First-principles data

Task: estimate the r2SCAN+rVV10 result for Ru4PoTe7 [R3, rhombohedral].
Answer: enthalpy of formation -0.36 eV/atom

Q: What does HSE06, as a correction to r2SCAN give for the (0 1 0) face of Dy2MgGeO6 [P2_1/c, monoclinic] (against: GaAs) (remark: 4f levels left out)?
A: The HSE06 ionization potential is 7.79 eV and the electron affinity (EA) from the HSE06 hybrid functional is 1.08 eV.

Task: estimate the HSE06 result for pyrochlore Lu2Pt2O7.
Answer: theoretical energy gap 3.34 eV

Task: estimate the r²SCAN result for the (01-12) face of Ti3Zn2N2 [P-3m1, trigonal].
Answer: surface formation energy 1.43 J m-2

Q: What does r²SCAN give for Ni2O3 [R-3c, rhombohedral]?
A: The density ρ is 6.17 g cm⁻³, the formation energy ΔEcp relative to the most competing phases is -11 meV atom⁻¹, the crystal binding energy relative to isolated atoms is 4.63 eV/atom and the DOS at the Fermi level is 0.32 per eV per atom.
Experimentally, Ni2O3 (phase not stated) has a density of 4.83 g/cm³.

Task: estimate the r²SCAN result for alpha-NbO2 [I4_1/a, tetragonal].
Answer: density ρ 5.88 g cm⁻³, formation energy ΔEcp relative to the most competing phases -20 meV atom⁻¹ and crystal binding energy relative to isolated atoms 6.83 eV/atom
Experimentally, it has a density of 5.9 g/cm³ (X-ray) and a cohesive energy of 6.9272 eV per atom (tetragonal, 0 K).

Task: estimate the r²SCAN result for Sr2Sc2GeO3 [P4/nmm, tetragonal] (remark: the magnetic order is undecided).
Answer: magnetic moment per atom 0.02 μB per atom

Q: What does r²SCAN give for OsPd11Au4Sn16 [P-3m1, trigonal]?
A: The shear elastic modulus is 30 GPa and the elastic modulus is 83 GPa.

Task: estimate the r2SCAN+rVV10 result for Sr3RhZn2 [Pnma, orthorhombic].
Answer: magnetic moment per atom 0.00 μB per atom

Q: What does r²SCAN give for the (20-21) face of 6H-perovskite Ba3InRu2O9 (remark: may be polar)?
A: The surface formation energy is 1.02 J m-2.

Task: estimate the r2SCAN+rVV10 result for the V_Ge^0 defect in Mg2GeTe4 [Pnma, orthorhombic].
Answer: net magnetic moment of the vacancy supercell relative to the pristine supercell 0.00 μ_B

Q: What does DD-r2SCANH with spin-orbit coupling give for HgBeO2 [P21]?
A: The minimum direct energy gap less the fundamental gap with the dielectric-dependent hybrid DD-r²SCANH is 0.00 eV.